Calculated properties

r2SCAN gives Ta2IrGa3 (P6_3/mmc) a mean net atomic charge of Ta from Bader analysis of 0.85 e, a mean net atomic charge of Ir from Bader analysis of -1.72 e and a mean net atomic charge of Ga from Bader analysis of 0.01 e.
r2SCAN predicts that Ta2Ni9Cu (P4/mmm) has a mean net atomic charge of Ta from Bader analysis of 1.36 e, a mean net atomic charge of Ni from Bader analysis of -0.30 e and a mean net atomic charge of Cu from Bader analysis of 0.02 e.
r2SCAN+rVV10 gives α-beryllium iodide a mean net atomic charge of Be from Bader analysis of 1.62 e and a mean net atomic charge of I from Bader analysis of -0.81 e.
r2SCAN+rVV10 gives TlAgSn2Cl6 (P1) a mean net atomic charge of Tl from Bader analysis of 0.76 e, a mean net atomic charge of Ag from Bader analysis of 0.62 e, a mean net atomic charge of Sn from Bader analysis of 1.29 e and a mean net atomic charge of Cl from Bader analysis of -0.66 e.
r2SCAN predicts that Ca2MgZn3Ga4 (P-4m2) has a mean net atomic charge of Ca from Bader analysis of 1.39 e, a mean net atomic charge of Mg from Bader analysis of 1.49 e, a mean net atomic charge of Zn from Bader analysis of -0.44 e and a mean net atomic charge of Ga from Bader analysis of -0.74 e.
r2SCAN predicts that Mg6AuSn2 (Immm) has a mean net atomic charge of Mg from Bader analysis of 1.48 e, a mean net atomic charge of Au from Bader analysis of -3.37 e and a mean net atomic charge of Sn from Bader analysis of -2.77 e.
r2SCAN+rVV10 gives FrGdTe2 (R-3m) a mean net atomic charge of Fr from Bader analysis of 0.76 e, a mean net atomic charge of Gd from Bader analysis of 1.78 e and a mean net atomic charge of Te from Bader analysis of -1.27 e.
r2SCAN predicts that Rh5SnB2 (Immm) has a mean net atomic charge of Rh from Bader analysis of -0.19 e, a mean net atomic charge of Sn from Bader analysis of 0.66 e and a mean net atomic charge of B from Bader analysis of 0.15 e.
r2SCAN gives Ag2InGa2 (P63/mmc) a mean net atomic charge of Ag from Bader analysis of -0.47 e, a mean net atomic charge of In from Bader analysis of 0.52 e and a mean net atomic charge of Ga from Bader analysis of 0.21 e.
r2SCAN+U+rVV10 gives NiCoCl4 (P2/m) a mean net atomic charge of Ni from Bader analysis of 1.17 e, a mean net atomic charge of Co from Bader analysis of 1.26 e and a mean net atomic charge of Cl from Bader analysis of -0.61 e.
r2SCAN predicts that cubic γ-brass Cr5Al8 has a mean net atomic charge of Cr from Bader analysis of -0.25 e and a mean net atomic charge of Al from Bader analysis of 0.16 e.
r2SCAN+U predicts that BaMgCoF6 (C2/c) has a mean net atomic charge of Ba from Bader analysis of 1.77 e, a mean net atomic charge of Mg from Bader analysis of 1.79 e, a mean net atomic charge of Co from Bader analysis of 1.53 e and a mean net atomic charge of F from Bader analysis of -0.85 e.
r2SCAN predicts that Y4PdAg2Ga (R-3m) has a mean net atomic charge of Y from Bader analysis of 1.58 e, a mean net atomic charge of Pd from Bader analysis of -1.91 e, a mean net atomic charge of Ag from Bader analysis of -1.44 e and a mean net atomic charge of Ga from Bader analysis of -1.55 e.
r2SCAN+U predicts that BaMn(PO4)2 (P-3) has a mean net atomic charge of Ba from Bader analysis of 1.71 e, a mean net atomic charge of Mn from Bader analysis of 2.15 e, a mean net atomic charge of P from Bader analysis of 3.87 e and a mean net atomic charge of O from Bader analysis of -1.45 e.
r2SCAN+U predicts that LiMgCrF6 (P-31c) has a mean net atomic charge of Li from Bader analysis of 0.92 e, a mean net atomic charge of Mg from Bader analysis of 1.81 e, a mean net atomic charge of Cr from Bader analysis of 2.06 e and a mean net atomic charge of F from Bader analysis of -0.80 e.
r2SCAN gives NaLiCe2S4 (Imma) a mean net atomic charge of Na from Bader analysis of 0.87 e, a mean net atomic charge of Li from Bader analysis of 0.92 e, a mean net atomic charge of Ce from Bader analysis of 1.87 e and a mean net atomic charge of S from Bader analysis of -1.38 e.
r2SCAN predicts that Nb4RhPt3 (P4/mmm) has a mean net atomic charge of Nb from Bader analysis of 1.10 e, a mean net atomic charge of Rh from Bader analysis of -1.03 e and a mean net atomic charge of Pt from Bader analysis of -1.12 e.
r2SCAN predicts that La6RuPt2 (P2_1/c) has a mean net atomic charge of La from Bader analysis of 0.98 e, a mean net atomic charge of Ru from Bader analysis of -1.77 e and a mean net atomic charge of Pt from Bader analysis of -2.06 e.
r2SCAN+rVV10 gives CsRbSe2 (P-62m) a mean net atomic charge of Cs from Bader analysis of 0.76 e, a mean net atomic charge of Rb from Bader analysis of 0.80 e and a mean net atomic charge of Se from Bader analysis of -0.78 e.
r2SCAN+rVV10 predicts that Y6SnSb2Te3 (C2/m) has a mean net atomic charge of Y from Bader analysis of 1.70 e, a mean net atomic charge of Sn from Bader analysis of -2.03 e, a mean net atomic charge of Sb from Bader analysis of -1.86 e and a mean net atomic charge of Te from Bader analysis of -1.48 e.
r2SCAN+U predicts that MgV3O8 (P2_1/c) has a mean net atomic charge of Mg from Bader analysis of 1.78 e, a mean net atomic charge of V from Bader analysis of 2.28 e and a mean net atomic charge of O from Bader analysis of -1.08 e.
r2SCAN gives Sc6NbAl3 (P21/m) a mean net atomic charge of Sc from Bader analysis of 1.17 e, a mean net atomic charge of Nb from Bader analysis of -1.82 e and a mean net atomic charge of Al from Bader analysis of -1.74 e.
r2SCAN+U gives MgZn4Co6O16 (Cm) a mean net atomic charge of Mg from Bader analysis of 1.73 e, a mean net atomic charge of Zn from Bader analysis of 1.38 e, a mean net atomic charge of Co from Bader analysis of 1.60 e and a mean net atomic charge of O from Bader analysis of -1.05 e.
r2SCAN+rVV10 gives CsCaI2Cl (P4/mmm) a mean net atomic charge of Cs from Bader analysis of 0.86 e, a mean net atomic charge of Ca from Bader analysis of 1.55 e, a mean net atomic charge of I from Bader analysis of -0.78 e and a mean net atomic charge of Cl from Bader analysis of -0.84 e.
r2SCAN+rVV10 predicts that C28H46Mn (P-1) has a mean net atomic charge of Mn from Bader analysis of 0.95 e, a mean net atomic charge of C from Bader analysis of -0.04 e and a mean net atomic charge of H from Bader analysis of 0.01 e.
r2SCAN predicts that PtCuSb (Cmce) has a mean net atomic charge of Pt from Bader analysis of -0.80 e, a mean net atomic charge of Cu from Bader analysis of 0.21 e and a mean net atomic charge of Sb from Bader analysis of 0.59 e.
r2SCAN gives 2H delafossite copper gallium oxide a mean net atomic charge of Cu from Bader analysis of 0.58 e, a mean net atomic charge of Ga from Bader analysis of 1.99 e and a mean net atomic charge of O from Bader analysis of -1.29 e.
r2SCAN+rVV10 predicts that Pb3SbCl3 (P21/m) has a mean net atomic charge of Pb from Bader analysis of 0.97 e, a mean net atomic charge of Sb from Bader analysis of -0.77 e and a mean net atomic charge of Cl from Bader analysis of -0.71 e.
r2SCAN predicts that Fe3RhIr2 (Cmmm) has a mean net atomic charge of Fe from Bader analysis of 0.80 e, a mean net atomic charge of Rh from Bader analysis of -0.59 e and a mean net atomic charge of Ir from Bader analysis of -0.91 e.
r2SCAN predicts that Sc3Hf (Imm2) has a mean net atomic charge of Sc from Bader analysis of 0.90 e and a mean net atomic charge of Hf from Bader analysis of -2.70 e.
r2SCAN predicts that BaPd2Ga (P6_3/mmc) has a mean net atomic charge of Ba from Bader analysis of 1.26 e, a mean net atomic charge of Pd from Bader analysis of -0.73 e and a mean net atomic charge of Ga from Bader analysis of 0.20 e.
r2SCAN predicts that FePt5Cu2 (I4/mmm) has a mean net atomic charge of Fe from Bader analysis of 1.05 e, a mean net atomic charge of Pt from Bader analysis of -0.36 e and a mean net atomic charge of Cu from Bader analysis of 0.37 e.